| compound | space group | system | functional | magnetic-ion character at the poorer band edge in DMFT, set to 0 if gapless or if a wide band determines the gap [%] |
|---|---|---|---|---|
| Fe6 Ge4 Li1 | R-3m | u: 7.6, double counting: fixed, bands: r2scan, kelvin: 600 | r2SCAN+DMFT at 600 K with U = 7.6 eV and a fixed double counting | 0.00 |